DFT results

In3GaTe4 [P3m1], Cd substituting for In (site 2 of 3), 8.33% Cd by r2SCAN+D3(BJ) -> unit cell dimension a 4.269 Å, c lattice constant 17.18 Å, mean distance between the dopant and its 4 nearest neighbours 2.795 Å, relative change in mean atomic volume -1.601 %